Calculated properties

With r2SCAN+rVV10, we obtain for antipolar orthorhombic (Pbca) HfO2 (clamped to the polar phase's (001) plane at +2% biaxial strain, in its own lowest orientation) a Bader charge of Hf (average) of 2.73 e and a Bader charge of O (average) of -1.37 e.